{"formula": "ZrO2", "sg": "Ccce", "case": "bismuth-on-zirconium substitution, 1-in-8 doping, with +2% equibiaxial strain parallel to (110)", "xc": "PBEsol", "total spin moment per cell [μB]": 1, "maximum local spin moment [μB]": 0.170}
{"formula": "antiperovskite Na3OCl", "case": "sulfur-on-chlorine substitution, 1/8 substitution", "xc": "PW91", "total spin moment per cell [μB]": 0.995, "maximum local spin moment [μB]": 0.124}